formula, system, method, result
the first transition state in the aqueous cleavage of the Sn-O bond of Sn(OH)F2-OSn(OH)3 (a cluster model of SnO2) by H3PO4, "3 further explicit waters, etchant at 1 mol/L, a path on which the metal first binds the new group; at this point: Sn-O forms", ωB97M-V/SMD//B3LYP-D4, Wiberg bond order between the central Sn and the leaving O 0.48; IAO charge on the central Sn atom 2.05 e; IAO charge on the leaving O -0.83 e; Sn-O WBO (bond being formed) 0.07
"intermediate of the SnF₃-OSn(OH)₃ + F⁻ reaction (Sn–O cleavage, aqueous, SnO₂ cluster model)", "3 further explicit waters, etchant at 1 mol/L, a path on which the metal first binds the new group; at this point: with the bond whole and a new group other than water on the metal", ωB97M-V/SMD//B3LYP-D4, Wiberg bond order between the central Sn and the leaving O 0.41; IAO charge on the central Sn atom 2.10 e; IAO charge on the leaving O -0.86 e
second intermediate in the aqueous cleavage of the Sn-O bond of Sn(CH3)2(OH)-OSn(OH)2CH3 (a cluster model of a tin-oxo resist) by HF2⁻, "3 further explicit waters, etchant at 1 mol/L, a path on which the metal first binds the new group; at this point: with the bond whole and a new group other than water on the metal", ωB97M-V/SMD//B3LYP-D4, Wiberg bond order between the central Sn and the leaving O 0.62; IAO charge on the central Sn atom 1.76 e; IAO charge on the leaving O -1.01 e
second transition state in the aqueous cleavage of the Sn-O bond of Sn(OH)3-OSn(OH)2CH3 (a cluster model of a tin-oxo resist) by HF2⁻, "3 further explicit waters, etchant at 1 mol/L, a path on which the metal first binds the new group; at this point: Sn-F forms", ωB97M-V/SMD//B3LYP-D4, Wiberg bond order between the central Sn and the leaving O 0.42; IAO charge on the central Sn atom 1.98 e; IAO charge on the leaving O -0.87 e; Sn-F WBO (bond being formed) 0.07